Computed values

| Formula | Space group | Functional | Density of states within about 0.2 eV of the Fermi energy [states/eV per atom] |
|---|---|---|---|
| AlAsTi | Fdd2 | PBEsol | 0.354 |